Simulation summary

With PBE0-D3(BJ) on r2SCAN+rVV10 geometries, we obtain for the reaction Si-O + H2O → Si-OH + H-O of one molecule with one Si-O bond in organosilicate glass (SiCOH) with CH3/Si = 1 (Si22C22O33H66 model) (single typical site: bond length 1.62 Å, Si under attack with 3 O and 1 C neighbors, departing O with 2 Si neighbors and a bond angle of 168°) (remark: the glass is a bond-switching model) a calculated gamma-point energy gap of the simulation cell before exposure to the molecule of 7.65 eV, a calculated zone-centre energy gap of the cell before the neighbouring molecule reacts of 7.65 eV, a calculated Eg (Γ point, TS) of 7.40 eV and a calculated supercell band gap at Γ in the product state of 7.68 eV.
Calculations on the reaction Si-Si + NH3 → Si-NH2 + H-Si of one molecule with one Si-Si bond in amorphous SiO_x network with stoichiometry x = 1.5 (represented by Si44O66) (at one 2.36 Å bond picked for a low product, with the attacked Si bonded to 2 O and 2 Si, and the leaving Si to 2 O and 2 Si at angles of 97°, 115° and 117° to the bond) with PBE0-D3(BJ) on r2SCAN+rVV10 geometries (remark: the glass is a bond-switching model) yield a calculated gamma-point energy gap of the simulation cell before exposure to the molecule of 4.58 eV, a calculated zone-centre energy gap of the cell before the neighbouring molecule reacts of 4.11 eV, a calculated Eg (Γ point, TS) of 3.69 eV and a calculated supercell band gap at Γ in the product state of 5.08 eV.
With r2SCAN+rVV10, we obtain for the reaction P-O + H2 → P-H + H-O of one molecule with one P-O bond in BPSG with an atomic ratio B:P:Si = 3:2:14 (modeled as Si28B6P4O75) (one reaction site chosen for a low transition state: 1.58 Å bond, attacked P 4-fold coordinated by O, leaving O linked to 1 P and 1 Si at 122° from the bond) (remark: the glass is a bond-switching model; the highest of 3 saddles; the H passes by way of another atom; a higher saddle may lie on the way) a calculated Eg (Γ point, TS) of 5.62 eV.
With PBE0-D3(BJ) on r2SCAN+rVV10 geometries, we obtain for the reaction Si-O + H2O → Si-OH + H-O of one molecule with one Si-O bond in porous low-k organosilicate glass (SiCOH) with two methyl groups per three Si atoms (simulated as Si27C18O45H54) (single typical site: bond length 1.62 Å, Si under attack with 3 O and 1 C neighbors, departing O with 2 Si neighbors and a bond angle of 141°) (remark: the glass is a bond-switching model) a calculated gamma-point energy gap of the simulation cell before exposure to the molecule of 7.82 eV, a calculated zone-centre energy gap of the cell before the neighbouring molecule reacts of 7.50 eV, a calculated Eg (Γ point, TS) of 7.14 eV and a calculated supercell band gap at Γ in the product state of 7.78 eV.
With r2SCAN+rVV10, we obtain for the reaction Si-O + H2O → Si-OH + H-O of one molecule with one Si-O bond in amorphous phase of Hf2Si2O5N2 (Si–O scission at a site chosen as representative, 1.59 Å bond, target Si bound to 4 O, leaving-group O shared by 1 Si and 1 Hf with a bridging angle of 129°) (remark: a learned potential made the glass; the attacked bond doesn't fully break) a calculated Eg (Γ point, TS) of 3.58 eV and a calculated supercell band gap at Γ in the product state of 3.61 eV.
Calculations on the reaction Si-O + HF → Si-F + H-O of one molecule with one Si-O bond in low-k organosilicate glass (SiCOH) with a 1:3 CH3:Si ratio (Si30C10O55H30 supercell) (one bond chosen as representative, 1.62 Å long, coordination 4 O at the attacked Si and 2 Si at the leaving O, angle at that O 132°) with PBE0-D3(BJ) on r2SCAN+rVV10 geometries (remark: the glass is a bond-switching model; the highest of 2 saddles) yield a calculated Eg (Γ point, TS) of 7.91 eV.
Calculations on the reaction Si-O + HF → Si-F + H-O of one molecule with one Si-O bond in hybrid organosilica glass (SiCOH) with CH2 substituted for one in four bridging oxygens (simulation cell Si32C16O48H32) (one bond chosen as representative, 1.63 Å long, coordination 4 O at the attacked Si and 2 Si at the leaving O, angle at that O 144°) with PBE0-D3(BJ) on r2SCAN+rVV10 geometries (remark: the glass is a bond-switching model; the highest of 2 saddles) yield a calculated Eg (Γ point, TS) of 6.94 eV.
With r2SCAN+rVV10, we obtain for the reaction Mg-O + H2O → Mg-OH + H-O of one molecule with one Mg-O bond in amorphous phase of MgAl2O4 (site: one bond selected for low TS energy, length: 2.27 Å, attacked Mg neighbours: 5 O, leaving O neighbours: 2 Al + 2 Mg, angles to the bond at O: 86°, 89°, 127°) (remark: a learned potential made the glass) a calculated gamma-point energy gap of the simulation cell before exposure to the molecule of 4.19 eV, a calculated zone-centre energy gap of the cell before the neighbouring molecule reacts of 4.33 eV, a calculated Eg (Γ point, TS) of 4.35 eV and a calculated supercell band gap at Γ in the product state of 4.38 eV.
Calculations on the reaction Ga-O + HF → Ga-F + H-O of one molecule with one Ga-O bond in amorphous phase of InGaZnO4 (for cleavage of one 1.89 Å bond chosen for its low final-state energy, with attack on Ga bound to 5 O and the leaving O bridging 2 Ga and 1 Zn at 96° and 149° to the cleaved bond) with r2SCAN+rVV10 (remark: a learned potential made the glass) yield a calculated gamma-point energy gap of the simulation cell before exposure to the molecule of 1.32 eV.
Calculations on the reaction Si-O + H2 → Si-H + H-O of one molecule with one Si-O bond in hydrogen-free a-SiOC containing 9 at.% carbon (Si42C10O64 cell) (one bond chosen as representative, 1.61 Å long, coordination 4 O at the attacked Si and 2 Si at the leaving O, angle at that O 129°) with PBE0-D3(BJ) on r2SCAN+rVV10 geometries (remark: the glass is a bond-switching model) yield a calculated gamma-point energy gap of the simulation cell before exposure to the molecule of 6.84 eV and a calculated zone-centre energy gap of the cell before the neighbouring molecule reacts of 6.83 eV.
With PBE0-D3(BJ) on r2SCAN+rVV10 geometries, we obtain for the reaction Al-O + H2 → Al-H + H-O of one molecule with one Al-O bond in amorphous phase of Al2O3 (one bond selected for low ETS, r = 1.72 Å, CN(attacked Al) = 4 O, CN(leaving O) = 3 Al, θ(Al–O–Al) = 127° and 148° relative to the bond) (remark: a learned potential made the glass; the attacked bond doesn't fully break) a calculated supercell band gap at Γ in the product state of 6.01 eV.
With PBE0-D3(BJ) on r2SCAN+rVV10 geometries, we obtain for the reaction Si-O + H2O → Si-OH + H-O of one molecule with one Si-O bond in amorphous Zn2SiO4 (at one 1.62 Å bond picked as typical, with the attacked Si bonded to 4 O, and the leaving O to 1 Si and 2 Zn at angles of 120° and 141° to the bond) (remark: a learned potential made the glass; the attacked bond doesn't fully break) a calculated supercell band gap at Γ in the product state of 4.80 eV.
With PBE0-D3(BJ) on r2SCAN+rVV10 geometries, we obtain for the reaction Si-H + H2 → Si-H + H2 of one molecule with one Si-H bond in a-Si:H with C_H = 10 at.% (simulation cell: H12Si108) (at one 1.5 Å bond picked for a low product, with the attacked Si bonded to 1 H and 3 Si, and the leaving H to 1 Si) (remark: a learned potential made the glass) a calculated gamma-point energy gap of the simulation cell before exposure to the molecule of 2.33 eV, a calculated zone-centre energy gap of the cell before the neighbouring molecule reacts of 2.34 eV, a calculated Eg (Γ point, TS) of 2.19 eV and a calculated supercell band gap at Γ in the product state of 2.34 eV.
With PBE0-D3(BJ) on r2SCAN+rVV10 geometries, we obtain for the reaction Si-N + NH3 → Si-NH2 + H-N of one molecule with one Si-N bond in non-crystalline SiCN hydrogenated to 21 at.% H (cell formula Si46N32C26H28) (one representative bond, length 1.81 Å, reacting Si center with 3 N and 1 C neighbors, departing N with 3 Si at 113° and 121° relative to the bond) (remark: the glass is a bond-switching model; this glass's gap and easiest reactions may be those of defects; the search may have missed a lower form) a calculated Eg (Γ point, TS) of 4.28 eV.
With PBE0-D3(BJ) on r2SCAN+rVV10 geometries, we obtain for the reaction Si-O + H2O → Si-OH + H-O of one molecule with one Si-O bond in standard-density a-SiO2 network prepared by the bond-switch technique (local geometry of one site selected for a low transition state: Si–O 1.63 Å, Si–O–Si 130°, 4 O nearest neighbours at the attacked Si, 2 Si at the leaving O) (remark: the glass is a bond-switching model) a calculated gamma-point energy gap of the simulation cell before exposure to the molecule of 8.31 eV, a calculated zone-centre energy gap of the cell before the neighbouring molecule reacts of 7.89 eV, a calculated Eg (Γ point, TS) of 8.12 eV and a calculated supercell band gap at Γ in the product state of 8.30 eV.
Calculations on the reaction Si-N + NH3 → Si-NH2 + H-N of one molecule with one Si-N bond in amorphous phase of Si2N2O (one bond selected for low ETS, r = 1.79 Å, CN(attacked Si) = 4 N, CN(leaving N) = 3 Si, θ(Si–N–Si) = 93° and 156° relative to the bond) with PBE0-D3(BJ) on r2SCAN+rVV10 geometries (remark: a learned potential made the glass) yield a calculated gamma-point energy gap of the simulation cell before exposure to the molecule of 5.38 eV, a calculated zone-centre energy gap of the cell before the neighbouring molecule reacts of 5.46 eV, a calculated Eg (Γ point, TS) of 5.47 eV and a calculated supercell band gap at Γ in the product state of 5.48 eV.
With r2SCAN+rVV10, we obtain for the reaction B-N + H2O → B-OH + H-N of one molecule with one B-N bond in amorphous SiBCN containing 8 atomic percent hydrogen (modeled as Si28B24N54C8H10) (one representative bond, d(B–N) = 1.43 Å, forming ∠B–N–B = 111° and 123°, attacked B bound to 3 N, leaving N to 3 B) (remark: the glass is a bond-switching model; this glass's gap and easiest reactions may be those of defects) a calculated gamma-point energy gap of the simulation cell before exposure to the molecule of 2.67 eV and a calculated zone-centre energy gap of the cell before the neighbouring molecule reacts of 2.66 eV.
Calculations on the reaction Ti-O + H2O → Ti-OH + H-O of one molecule with one Ti-O bond in amorphous phase of TiO2 (one representative bond, d(Ti–O) = 1.92 Å, forming ∠Ti–O–Ti = 97° and 155°, attacked Ti bound to 6 O, leaving O to 3 Ti) with PBE0-D3(BJ) on r2SCAN+rVV10 geometries (remark: a learned potential made the glass; the attacked bond doesn't fully break) yield a calculated supercell band gap at Γ in the product state of 4.71 eV.
Calculations on the reaction Si-CH3 + H2 → Si-H + CH4 of one molecule with one Si-CH3 bond in Si40C44H60 model of a-SiC:H at 42 at% H (at one 1.88 Å bond picked for a low transition state and for a low product, with the attacked Si bonded to 2 C and 2 Si, and the leaving C to 3 H and 1 Si at angles of 108°, 109° and 114° to the bond) with PBE0-D3(BJ) on r2SCAN+rVV10 geometries (remark: the glass is a bond-switching model) yield a calculated gamma-point energy gap of the simulation cell before exposure to the molecule of 4.35 eV, a calculated zone-centre energy gap of the cell before the neighbouring molecule reacts of 4.26 eV, a calculated Eg (Γ point, TS) of 4.07 eV and a calculated supercell band gap at Γ in the product state of 4.40 eV.
With PBE0-D3(BJ) on r2SCAN+rVV10 geometries, we obtain for the reaction Mg-O + HF → Mg-F + H-O of one molecule with one Mg-O bond in amorphous phase of MgSiO3 (for a single site chosen for its low-energy transition state, bond length 1.86 Å, the Mg under attack bound to 5 O and the departing O to 1 Si and 1 Mg at 148° to that bond) (remark: a learned potential made the glass) a calculated gamma-point energy gap of the simulation cell before exposure to the molecule of 6.43 eV.
With PBE0-D3(BJ) on r2SCAN+rVV10 geometries, we obtain for the reaction Si-N + NH3 → Si-NH2 + H-N of one molecule with one Si-N bond in Si-rich a-SiN:H with 13 at.% H (Si52N56H16 model) (one representative bond, length 1.71 Å, reacting Si center with 1 H and 3 N neighbors, departing N with 3 Si at 115° and 118° relative to the bond) (remark: the glass is a bond-switching model) a calculated gamma-point energy gap of the simulation cell before exposure to the molecule of 4.09 eV and a calculated zone-centre energy gap of the cell before the neighbouring molecule reacts of 4.05 eV.
Calculations on the reaction Si-N + HBr → Si-Br + H-N of one molecule with one Si-N bond in hydrogenated amorphous silicon nitride (SiN:H) with 20% H (modelled as Si44N62H26) (at one 1.79 Å bond picked for a low transition state, with the attacked Si bonded to 1 H and 3 N, and the leaving N to 1 H and 2 Si at angles of 119° and 126° to the bond) with PBE0-D3(BJ) on r2SCAN+rVV10 geometries (remark: the glass is a bond-switching model; the molecule falls apart with no barrier; the attacked bond doesn't fully break) yield a calculated supercell band gap at Γ in the product state of 5.81 eV.
With PBE0-D3(BJ) on r2SCAN+rVV10 geometries, we obtain for the reaction Si-N + H2 → Si-H + H-N of one molecule with one Si-N bond in amorphous phase of Si3N4 (one representative bond, d(Si–N) = 1.74 Å, forming ∠Si–N–Si = 109° and 130°, attacked Si bound to 4 N, leaving N to 3 Si) (remark: a learned potential made the glass) a calculated gamma-point energy gap of the simulation cell before exposure to the molecule of 4.89 eV and a calculated zone-centre energy gap of the cell before the neighbouring molecule reacts of 4.91 eV.
Calculations on the reaction Si-H + NH3 → Si-NH2 + H2 of one molecule with one Si-H bond in non-crystalline SiCN hydrogenated to 39 at.% H (cell formula Si36N22C28H54) (one site selected as typical, initial bond length 1.49 Å, attacked Si linked to 2 H and 2 C, leaving-group H to 1 Si) with r2SCAN+rVV10 (remark: the glass is a bond-switching model) yield a calculated gamma-point energy gap of the simulation cell before exposure to the molecule of 3.89 eV, a calculated zone-centre energy gap of the cell before the neighbouring molecule reacts of 3.86 eV, a calculated Eg (Γ point, TS) of 3.68 eV and a calculated supercell band gap at Γ in the product state of 3.88 eV.